Computed values

RPBE//rev-vdW-DF2 gives the reaction Al(CH3)2Cl* → Al(CH3)2* + Cl* on Al-terminated RuAl(100) precovered with 1.9 chd per nm² (1.61 nm² cell, chd: 1,3-cyclohexadiene) an Ea from the adsorbed reactant of 0.49 eV and an ETS − E(gas-phase reactant) of 0.00 eV.
LAK on r2SCAN geometries predicts that an O atom (bonded to 4 In; 3.26 Å from the defect) at an O vacancy holding one H (charge +1; as H on metal; the missing O was bonded to 4 In; nearest metals In at 2.3 Å, In at 2.4 Å, In at 2.5 Å, In at 2.6 Å and In at 3.5 Å) in amorphous In₂O₃ (remark: such values missed their lab check; a learned potential made the glass) has an oxygen-17 quadrupolar coupling C_Q of -0.71 MHz.
PBEsol gives the band of the symmetric Si-O stretch of OH bonded to Si (mixed with the Si-O stretch of OH bonded to Si; one mode per cell) on SiO₂ (amorphous, surface OH: 4.1 nm⁻²) (1.5 nm² cell) (remark: not checked against measurements; one small patch, and a learned potential made the glass) an IR intensity per cell with the field normal to the surface of 12 km/mol.
transition-state theory with Eckart tunneling on ωB97M-V//ωB97X-D3(BJ) gives the protonolysis reaction Zn(C₂H₅)(NH₂)(g) + NH₃(g) → Zn(NH₂)₂(g) + C₂H₆(g) (remark: this method missed its lab check on rates) a log10 of the high-pressure-limit rate constant (cm³ molecule⁻¹ s⁻¹) at 100 °C of -28.1, a log10 of the high-pressure-limit rate constant (cm³ molecule⁻¹ s⁻¹) at 200 °C of -25.2, a log10 of the high-pressure-limit rate constant (cm³ molecule⁻¹ s⁻¹) at 300 °C of -23.2 and a log10 of the high-pressure-limit rate constant (cm³ molecule⁻¹ s⁻¹) at 400 °C of -21.7.
RPBE gives niobium substituting for tungsten neighboring a hydrogen interstitial (Nb_{W}–Hᵢ) in 2H-Se₂W (P6₃/mmc, #194) (2H polytype, at the measured lattice, charge 0, C2v symmetry) a mean separation of the defect's hydrogen atom from 2 neighbouring tungsten atoms of 1.897 Å.
HSE06 ΔSCF on r2SCAN+rVV10 geometries gives a C atom (in CF; bonded to F, and to O and Al of the surface) of reacted CF2 (split into CF (on Al and O) and F (on Al)) on clean surface of Al₂O₃ in the amorphous phase (coverage 0.90 per nm²) (remark: not checked against measurements; one small patch, and a learned potential made the glass; other products may be lower; less sure, as electrons probably drifted into a level that the hole pulls down) a ΔBE(C 1s) vs. gas-phase CF₂ (reference C bonded to 2 F) of -3.02 eV.
r2SCAN with semicore states predicts that an O atom (bonded to 1 In, 1 Ga and 2 Zn at 1.94 to 2.27 Å) in amorphous In-Ga-Zn-O (In:Ga:Zn = 2:1:3) (defect-free, quenched sample 6) (remark: such values missed their lab check; a learned potential made the glass; the sign means little, as η is near 1) has an oxygen-17 quadrupolar coupling C_Q of 1.98 MHz.
TASK predicts that a regular Si-Si bond with added OH near the interface of nitrided SiO2 on Si(001) (1.2 Å into the Si from interface 1) (remark: one site in one model; shallow levels aren't counted; a lower structure may be missing) has a q(EF = E_VBM), Si of 1 e and a thermodynamically stable charge state for EF at the Si CBM of -1 e.
DD-r2SCAN gives Tc on Sn's site in rutile SnO2 (P42/mnm) (in its lowest form at each charge) (remark: not checked against measurements) a trap level Et − Ev (+1/0) of 1.85 eV, a linear pressure coefficient of ε(+1/0) − E_VBM of 14 meV/GPa and a rate of change with pressure of EC − ET for the (+1/0) level of 40 meV/GPa.
r2SCAN with HSE06 band edges gives Be on Ca's site in CaF2 (Fm-3m) (in the growth that favours it most, with chemical potentials relative to the elements of -8.53 eV for Be and -10.54 eV for Ca) (remark: an unsure finite-size correction; not checked against measurements) a formation energy in the -3 charge state with the Fermi level at the valence band maximum of 29.70 eV.
r2SCAN ΔSCF predicts that Be on Ga's site next to a vacancy of As in zinc-blende GaAs (F-43m) (charge +2, atom: Be with 3 As at 2.21 Å, part of the defect) (remark: such values missed their lab check, which had only other elements; one k-point can split like atoms by about 0.3 eV; functionals differ on Be's initial-state shifts) has an initial-state contribution to the Be 1s core-level shift relative to substitutional Be on the Ga site in charge state -1 of 0.94 eV and a final-state screening term in ΔEB(Be 1s) relative to Be_Ga(q = -1) of 0.19 eV.
TASK gives a Si vacancy near the interface of a HfO₂/SiO₂ stack on Si(001) (7.2 Å into the Si from interface 1, the upper (001) face of Si against SiO2, at a site bonded to 4 Si) (remark: one site in one model; the defect moves or rebonds away from this site; the same calculation in HSE06 missed its lab check) an E(-1/-2) − EV, with EV of Si of 0.84 eV.
harmonic transition-state theory on rev-vdW-DF2 predicts that SiClCH₃* → SiCH₃* + Cl* on Si-terminated HfSi(210) (b < c < a) (remark: this method missed its lab check on barriers; the saddle has no imaginary mode on a rigid slab) has a 200 °C forward rate constant, log10(k/s⁻¹) of 11.9, a 300 °C forward rate constant, log10(k/s⁻¹) of 12.1, a 400 °C forward rate constant, log10(k/s⁻¹) of 12.2 and a log10 of the reverse rate constant in s⁻¹ at 300 °C, per site at unit coverages of 12.0.
RPBE predicts that Zr at the Σ3 symmetric tilt boundary with (111) boundary plane and [11̄0] tilt axis in fcc Al (one solute atom per 0.83 nm²) (remark: the same calculation in r2SCAN missed its lab check; may depend on the cell's size) has a min E_seg vs. substitutional solute in bulk Al (E_seg < 0: segregation favored) of -0.12 eV.
RPBE gives Pt5 cluster on Rh(111) (lowest form found, unreacted with the surface) (remark: the same calculation in r2SCAN+rVV10 missed its lab check; a larger cell may hold a lower, longer shape) an average adatom–adatom binding energy per atom of the cluster, isolated-adatom reference (positive = attractive) of 0.40 eV, a detachment energy of one atom to an isolated adatom of 0.69 eV, an energy per atom relative to the bulk metal of 0.38 eV, an energy released per atom on forming the adsorbed cluster from free gas-phase atoms (positive if exothermic) of 4.45 eV and a fragmentation energy into adsorbed clusters of 3 and 2 atoms of 0.69 eV.
PBEsol ΔSCF on r2SCAN+rVV10 geometries gives a C atom (in C3H9Si; bonded to 3 H and Si; one of 3 alike) of the adsorbed product of the step Ge-H* + SiMe3(NMe2) → Ge-SiMe3* + HNMe2 on H-capped Ge(111) with H bonded 1:1 to the top-layer Ge atoms (coverage 0.80 per nm²) (remark: not checked against measurements; the product may have lower forms) a C 1s CLS (reference: C bonded to 3 H and 1 Si in gaseous TMSDMA) of -0.98 eV.
B3LYP-D4/C-PCM gives the second TS in the aqueous Si-O bond-breaking reaction between HF and the Si(OH)₂F-OSi(OH)₃ cluster model of SiO₂ (no further explicit waters, etchant at 1 mol/L, associative path; at this point: Si-O breaks and H transfer) a Si-O bond distance (bond to the leaving group) of 1.908 Å and an unsigned wavenumber of the imaginary mode of 1342 cm-1.
r2SCAN with HSE06 band edges predicts that Ru on Zn's site in Zn4SeS3 (P-43m) (an ordered alloy) has a highest stable defect charge state of 2 e and a lowest stable charge state q of -1 e.
r2SCAN gives F on C's site at the C core of the Frank partial of vacancy type in SiC (P63mc) (4H polytype, Burgers vector 1/4[0001], line along ⟨11-20⟩, fault plane (0001), lowest core structure found, one defect per 12.3 Å of line) (remark: this method missed its lab check in Si) a defect–dislocation interaction energy, attraction counted as positive, Fermi energy 0.57 eV above the valence band edge of 3.91 eV and a defect–dislocation interaction energy, attraction counted as positive, Fermi energy 1.74 eV above the valence band edge of 4.75 eV.
HSE06 on r2SCAN geometries gives an O atom (bonded to 1 In and 2 Ga; 2.99 Å from the defect) at an O vacancy holding one H (charge -1; as H on metal; the missing O was bonded to 3 In and 1 Ga; nearest metals In at 1.6 Å, Ga at 1.7 Å, In at 2.4 Å, In at 2.4 Å and Ga at 3.6 Å) in amorphous In-Ga-O with In:Ga = 1:1 (remark: such values missed their lab check; a learned potential made the glass; metals trap two of the electrons, and in HSE06 such forms are almost never as stable as charge +1) an oxygen-17 quadrupolar coupling C_Q of 6.52 MHz.
r2SCAN predicts that a Zn atom (with a share of the trapped electrons; neighbours O at 2.06, 2.16, 2.17 and 2.26 Å; nearest metal Ga at 2.60 Å; 1.94 Å from the defect) at an O vacancy holding one H (charge -1; as H on metal; the missing O was bonded to 2 Ga and 1 Zn; nearest metals Ga at 1.4 Å, Zn at 1.9 Å, Ga at 2.3 Å, Ga at 3.0 Å and Zn at 3.4 Å) in amorphous InGaZnO4 (remark: a learned potential made the glass; it may ionize in a larger cell; metals trap two of the electrons, and in HSE06 such forms are almost never as stable as charge +1) has a defect-induced increase in the s-electron population of the atom's sphere of 0.08.
r2SCAN gives an O atom (bonded to 4 Zn; 3.85 Å from the defect) at an O vacancy holding two H (charge +2; as one H on metal and a hydroxyl; the missing O was bonded to 2 In and 2 Zn; nearest metals Zn at 1.8 Å, In at 2.4 Å, In at 2.4 Å, Zn at 2.8 Å and Zn at 3.6 Å) in amorphous In-Zn oxide (In:Zn = 1:5) (remark: not checked against measurements; a learned potential made the glass; without the cell's charged background, about 0.2 eV higher per unit of positive charge; with the core hole its sign may differ) an O 1s XPS binding energy shift (initial-state approximation) referenced to the mean of all O sites in the defect-free film of -0.33 eV and an O 1s binding energy shift in the initial-state approximation, relative to the same atom without the defect of 0.09 eV.
rev-vdW-DF2 gives an ordered monolayer of the thiol C8H18S (R-SH → RS* + ½ H2, R = octyl) on clean copper (110) surface (4.46 molecules per nm², 2 per cell) (remark: this kind of calculation missed its lab check; without the metal adatoms that real thiolates bind; such tilts were far too large) an average inclination of the tails to the substrate normal of 42.5 °.
r2SCAN on HSE06 geometries gives Al on Zr's site next to a vacancy of O in monoclinic ZrO2 (P21/c) (charge +2, spin 1/2, on the O site with 3 Zr at a mean 2.09 Å, about C1 symmetry, nucleus: Zr with 6 O at 2.02 to 2.22 Å, 2.15 Å from the atom with the most spin) (remark: the isotropic part is numerically unsure by about 3 MHz; the isotropic part lacks core polarization; in a test radical the isotropic part was over 25% off the all-electron value) a ⁹¹Zr Fermi contact term A_iso of 13.5 MHz.